Calculated properties

compound  symmetry  system  method  result
NiCu2Al  F-43m  -  PBEsol  V/N 11.6 Å³ per atom
SnSi5C6  Pmm2  -  PBEsol  enthalpy of formation -0.05 eV per atom
MgYScPt2  I-4m2  (001) plane strained biaxially by +1.5%  HSE06  near-Fermi-level density of states (DOS, window half-width ≈ 0.2 eV) 0.520 states/eV per atom; strain energy per atom 3.641 meV per atom; average in-plane normal stress (+ tensile, − compressive) 1.914 GPa
MgHg3S2Te2  Amm2  -  PBEsol  compression modulus 48 GPa